Computed values

crystal & space group & case & functional & remark & result \\
\hline
Cu$_{2}$SiSe$_{4}$ & I$\bar{4}$2m, #121 & - & DFT-HSE06 & - & theoretical energy band gap 0.0 eV \\
ScInPbCl6 & P312 & - & DFT-HSE06 & - & unit-cell parameter a 7.128 Å; lattice constant c 6.763 Å; volumetric mass density 3.235 g/cm3; mean nearest-neighbour (NN) spacing 2.632 Å \\
MgTl2Se4 & P-42m & - & DFT-HSE06 & - & theoretical lowest direct bandgap 1.090 eV; harmonic mean of the directional hole effective masses 0.306 m_0 \\
ZrTiTe4 & P2/m & -1% uniaxial strain along [001] & rev-vdW-DF2 & - & V/N 28 Å3/atom \\
Sc2Te3 & R-3c & - & DFT (LDA) & - & harmonic mean of the directional hole effective masses 0.140 m_0 \\
Co3CuNi4 & Cm & +3% biaxial strain in the (001) plane, other dimensions held & DFT-HSE06 & doubtful: the cells may be in different spin or electronic states, so their differences needn't come from the stated change & net magnetization 1.2 Bohr magnetons per atom \\
PbIn$_{2}$Te$_{4}$ & I422, #97 & - & DFT-r2SCAN & - & theoretical lowest direct bandgap 1.060 eV \\
Hf$_{2}$V$_{2}$C$_{3}$N & R$\bar{3}$m, #166 & - & DFT-r2SCAN & - & volumetric mass density 10.04 g/cm3; mean nearest-neighbour (NN) spacing 2.170 Å; unit-cell parameter a 3.140 Å; lattice constant c 29.58 Å; avg. NN distance at the Hf site (6 neighbors) 2.244 Å \\